BEEF-vdW on rev-vdW-DF2 geometries run on adsorbate-free Ni(111) surface, ordered monolayer of the phosphonic acid C12H11O3P (R-PO(OH)2 → RPO3H* + ½ H2, R = biphenyl-4-yl), 3.21 molecules/nm², 1 per cell (remark: this kind of calculation missed its lab check; such changes were mostly too negative) finished: change in work function on coating = -1.07 eV
BEEF-vdW on rev-vdW-DF2 geometries run on clean hexagonal La2O3(0001) slab, ordered monolayer of the carboxylic acid C7H6O2 (R-COOH → RCOO* + H*, R = phenyl, H* on a surface anion), 3.74 molecules/nm², 2 per cell (remark: this kind of calculation missed its lab check; such changes were mostly too negative; includes a rearrangement of the surface) finished: change in work function on coating (the step in the vacuum level, with no band bending) = -1.16 eV
BEEF-vdW on rev-vdW-DF2 geometries run on adsorbate-free Co(0001) surface, ordered monolayer of the thiol C12H26S (R-SH → RS* + ½ H2, R = dodecyl), 3.81 molecules/nm², 1 per cell (remark: this kind of calculation missed its lab check; such changes were mostly too negative) finished: change in work function on coating = -1.62 eV
optB88-vdW on rev-vdW-DF2 geometries run on bare rutile GeO2(110), ordered monolayer of the phosphonic acid C4H11O3P (R-PO(OH)2 → RPO3H* + H*, R = butyl, H* on a surface anion), 3.74 molecules per nm², 2 per cell (remark: this kind of calculation missed its lab check; sensitive to the slab's thickness; such changes were mostly too negative; a proton has passed between the heads, so the equation gives their average form) finished: change in work function on coating (the step in the vacuum level, with no band bending) = -2.21 eV
rev-vdW-DF2 run on pristine TiC(100), ordered monolayer of the thiol C18H38S (R-SH → RS* + ½ H2, R = octadecyl), 3.57 molecules/nm², 1 per cell (remark: this kind of calculation missed its lab check; such changes were mostly too negative) finished: change in work function on coating = -1.79 eV
BEEF-vdW on rev-vdW-DF2 geometries run on bare Mo(110), ordered monolayer of the carboxylic acid C12H25NO2 (R-COOH → RCOO* + ½ H2, R = 11-aminoundecyl), 3.58 molecules per nm², 1 per cell (remark: this kind of calculation missed its lab check; such changes were mostly too negative; a carboxylate has bent over, and binds through its carbon too) finished: change in work function on coating = -1.56 eV
r2SCAN+rVV10 on rev-vdW-DF2 geometries run on adsorbate-free Ta(110) surface, ordered monolayer of the amine C8H19N (R-NH2 → RNH2*, R = octyl), 3.72 molecules/nm², 2 per cell (remark: this kind of calculation missed its lab check; such changes were mostly too negative) finished: change in work function on coating = -2.71 eV
r2SCAN+rVV10 on rev-vdW-DF2 geometries run on bare W(110), ordered monolayer of the carboxylic acid C8H8O2 (R-COOH → RCOO* + ½ H2, R = benzyl), 3.54 molecules per nm², 1 per cell (remark: this kind of calculation missed its lab check; such changes were mostly too negative) finished: change in work function on coating = -1.91 eV
rev-vdW-DF2 run on pristine GaN(10-10), ordered monolayer of the carboxylic acid C5H10O2 (R-COOH → RCOO* + H*, R = butyl, H* on a surface anion), 2.43 molecules/nm², 2 per cell (remark: this kind of calculation missed its lab check; such changes were mostly too negative) finished: change in work function on coating (the step in the vacuum level, with no band bending) = -1.37 eV
optB88-vdW on rev-vdW-DF2 geometries run on bare RuAl(110), ordered monolayer of the carboxylic acid C9H18O2 (R-COOH → RCOO* + ½ H2, R = octyl), 5.32 molecules per nm², 2 per cell (remark: this kind of calculation missed its lab check; r2SCAN+rVV10's magnetism here may be an artefact; such changes were mostly too negative; noisy by about 0.05 eV) finished: change in work function on coating = -1.36 eV
r2SCAN+rVV10 on rev-vdW-DF2 geometries run on adsorbate-free Nb(110) surface, ordered monolayer of the thiol C4H10S (R-SH → RS* + ½ H2, R = butyl), 3.72 molecules/nm², 2 per cell (remark: this kind of calculation missed its lab check; such changes were mostly too negative) finished: change in work function on coating = -2.04 eV
rev-vdW-DF2 run on bare tetragonal SrTiO3(001), TiO2-ended, ordered monolayer of the alcohol C10H5F17O (R-OH → RO* + H*, R = 1H,1H,2H,2H-perfluorodecyl, H* on a surface anion), 3.3 molecules/nm², 1 per cell (remark: this kind of calculation missed its lab check; such changes were mostly too negative) finished: change in work function on coating (the step in the vacuum level, with no band bending) = 0.47 eV
optB88-vdW on rev-vdW-DF2 geometries run on clean α-Al2O3(1-102) surface, ordered monolayer of the sulfonic acid C10H5F17O3S (R-SO3H → RSO3* + H*, R = 1H,1H,2H,2H-perfluorodecyl, H* on a surface anion), 2.05 molecules/nm², 1 per cell (remark: this kind of calculation missed its lab check; such changes were mostly too negative) finished: change in work function on coating (the step in the vacuum level, with no band bending) = 0.06 eV
rev-vdW-DF2 run on bare Ru(0001), ordered monolayer of the phosphonic acid C7H9O3P (R-PO(OH)2 → RPO3H* + ½ H2, R = benzyl), 3.17 molecules per nm², 1 per cell (remark: this kind of calculation missed its lab check; such changes were mostly too negative) finished: change in work function on coating = -1.97 eV
optB88-vdW on rev-vdW-DF2 geometries run on Si(110), with one H on each top Si atom, ordered monolayer of the alkene C10H20 (Si-H* + R-CH=CH2 → Si-CH2CH2R*, R = octyl), 3.19 molecules per nm², 2 per cell (remark: this kind of calculation missed its lab check; such changes were mostly too negative) finished: change in work function on coating (the step in the vacuum level, with no band bending) = -0.54 eV
r2SCAN+rVV10 on rev-vdW-DF2 geometries run on pristine TiN(100), ordered monolayer of the carboxylic acid C12H22O2 (R-COOH → RCOO* + ½ H2, R = undec-10-enyl), 3.74 molecules/nm², 1 per cell (remark: this kind of calculation missed its lab check; such changes were mostly too negative) finished: change in work function on coating = 0.55 eV